Calculated properties

DFT (r2SCAN) run on Na4MgTe2Cl2 in I4/mmm, (100) surface, 11.8 Å film finished: surface energy per unit area = 0.16 J m-2
DFT (r2SCAN) run on Ni2InSb in Pmn21, (100) surface, 5.7 Å film finished: density of states within about 0.2 eV of the Fermi energy = 0.563 states/eV per atom